PBE0-D3(BJ) on r2SCAN+rVV10 geometries predicts that one Kr atom in amorphous GeSe2 (at one cell's lowest site, centred 3.57 Å from the nearest atom of the undisturbed glass, closest contact Kr to Se 3.72 Å) (remark: not checked against measurements; a learned potential made the glass) has an insertion energy (from the gas phase, negative when bound) of -0.29 eV.
RPBE on r2SCAN geometries predicts that an extra Ir atom in amorphous Ta36Si14N50 (relaxed from the largest voids, mean over sites) (remark: not checked against measurements; a learned potential made the glass; the glass settled further at some sites; an estimate, as the glass settled further at some sites) has a solution energy referenced to bulk Ir of 0.63 eV.
optB86b-vdW on r2SCAN geometries predicts that K on Ir's site in Ir in Fm-3m (remark: not checked against measurements) has a solution energy of K relative to bulk K of 4.80 eV.
RPBE on r2SCAN geometries gives amorphous TaB2 with one added Sn atom (atom relaxed after insertion at the largest voids, unweighted mean over sites) (remark: not checked against measurements; a learned potential made the glass) a solution energy referenced to bulk Sn of 3.75 eV.
DD-PBE0 on r2SCAN geometries gives amorphous SiO2 (densified) containing one interstitial Co atom (charge +1, Fermi level at the gap centre, ⟨lowest-energy site⟩ averaged over the simulation cells) (remark: not checked against measurements; the glass is a bond-switching model) a solution energy relative to a free Co atom of -1.94 eV.
r2SCAN gives amorphous Ni60Nb40 with one added B atom (atom relaxed after insertion at the largest voids, unweighted mean over sites) (remark: not checked against measurements; a learned potential made the glass) a solution energy referenced to bulk B of -0.93 eV and a saddle-point solution energy of the lowest-barrier hop vs. bulk B of 0.10 eV.
optB86b-vdW on r2SCAN geometries gives interstitial Li in MoN in Pnma (remark: not checked against measurements; the perfect host can distort, which makes this less sure) a solution energy of Li relative to bulk Li of 2.55 eV.
r2SCAN gives a chromium-on-tungsten substitution in ditungsten nitride in I4_1/amd, No. 141 (remark: not checked against measurements; the host's order may not be its lowest; the ideal crystal is unstable in this method) a Cr impurity formation energy, referenced to bulk Cr and bulk W of -0.56 eV.
optB86b-vdW on r2SCAN geometries gives a molybdenum-on-palladium substitution in dipalladium silicide in P-62m, No. 189 (most stable of the symmetry-inequivalent sites) (remark: not checked against measurements) a Mo impurity formation energy, referenced to bulk Mo and bulk Pd of 1.75 eV.
PBE0-D3(BJ) on r2SCAN+rVV10 geometries predicts that one He atom in WO3 glass (most favorable site in one cell, center to nearest glass atom 3.01 Å before insertion, shortest contact after insertion 3.02 Å for He–O) (remark: not checked against measurements; a learned potential made the glass; its cells are open ones, with large voids) has an insertion energy (from the gas phase, negative when bound) of -0.04 eV.
RPBE on r2SCAN geometries predicts that interstitial magnesium in zirconium(III) nitride in Fm-3m, No. 225 (remark: not checked against measurements) has a solution energy of Mg relative to bulk Mg of 8.40 eV.
r2SCAN gives interstitial Rh in W in Pm-3n (remark: not checked against measurements) a solution energy of Rh relative to bulk Rh of 6.78 eV.
RPBE on r2SCAN geometries gives a calcium-on-zirconium substitution in zirconium disilicide in Cmcm, No. 63 (remark: not checked against measurements) a Ca impurity formation energy, referenced to bulk Ca and bulk Zr of 1.81 eV.
PBE0-D3(BJ) on r2SCAN+rVV10 geometries gives one NO molecule in bond-switching model of amorphous SiO2 at normal density (guest in the most stable position of one cell, its centre 3.1 Å from the nearest atom of the empty glass, nearest guest–host pair O–O at 2.92 Å) (remark: not checked against measurements; the glass is a bond-switching model; the search can miss sites where the gas takes an electron or reacts) an insertion energy (from the gas phase, negative when bound) of -0.27 eV.
HSE06 on r2SCAN geometries predicts that amorphous Ge2As3Se5 with one added Co atom (charge +1, Fermi level at the gap centre, ⟨lowest-energy site⟩ averaged over the simulation cells) (remark: not checked against measurements; a learned potential made the glass; the guest binds to a flaw of the glass in some cells) has a solution energy relative to a free Co atom of -3.57 eV.
RPBE on r2SCAN geometries predicts that Bi on Mo's site in MoSi2 in I4/mmm (remark: not checked against measurements; may not be converged with the cell's size) has a Bi impurity formation energy, referenced to bulk Bi and bulk Mo of 7.67 eV.
r2SCAN+rVV10 on rescaled r2SCAN geometries gives F trapped at a vacancy of N in vanadium(III) nitride in P-6m2, No. 187 (F coordinated by 6 V and 8 N, vacancy formation energy included, F referenced to F2 gas and removed N to elemental N) (remark: not checked against measurements) an energy of solution ΔE_sol (ZPE not included) of 0.24 eV and a ZPE-corrected solution energy (ZPE from r2SCAN) of 0.28 eV.
r2SCAN+rVV10 on rescaled r2SCAN geometries gives interstitial oxygen in rhenium in P6_3/mmc, No. 194 (lowest-energy site, O coordinated by 4 Re, O from H2O with H2 released) (remark: the same calculation in r2SCAN missed its lab check on heats of solution) an energy of solution ΔE_sol (ZPE not included) of 2.45 eV and a ZPE-corrected solution energy (ZPE from r2SCAN) of 2.27 eV.
PBEsol on r2SCAN geometries gives Hf on Co's site in CoSi2 in Fm-3m (rich limits set by the pure elements or spontaneous vacancies, ignoring other compounds) (remark: not checked against measurements) a solution energy of Hf under Co-rich conditions, relative to bulk Hf of 3.20 eV and a solution energy of Hf under Si-rich conditions, relative to bulk Hf of 1.46 eV.
RPBE on r2SCAN geometries predicts that an extra Ti atom in amorphous Mo2C (relaxed from the largest voids, mean over sites) (remark: not checked against measurements; a learned potential made the glass) has a solution energy referenced to bulk Ti of 0.01 eV.
PBEsol on r2SCAN geometries predicts that a manganese-on-niobium substitution in niobium disilicide in P6_222, No. 180 (element-rich limits at μ_i = μ_i(pure element) or where a vacancy formation energy reaches zero, other compounds neglected) (remark: not checked against measurements) has a solution energy of Mn under Nb-rich conditions, relative to bulk Mn of 1.49 eV and a solution energy of Mn under Si-rich conditions, relative to bulk Mn of -0.49 eV.
optB86b-vdW on r2SCAN geometries predicts that a ruthenium-on-aluminum substitution in niobium trialuminide in I4/mmm, No. 139 (most stable of the symmetry-inequivalent sites) (remark: not checked against measurements) has a Ru impurity formation energy, referenced to bulk Ru and bulk Al of 1.20 eV.
r2SCAN gives a hafnium-on-niobium substitution in niobium subnitride in P-31m, No. 162 (remark: not checked against measurements) a Hf impurity formation energy, referenced to bulk Hf and bulk Nb of -0.64 eV.
PBEsol on r2SCAN geometries gives a tin-on-nickel substitution in nickel disilicide in Fm-3m, No. 225 (remark: not checked against measurements) a Sn impurity formation energy, referenced to bulk Sn and bulk Ni of 5.32 eV.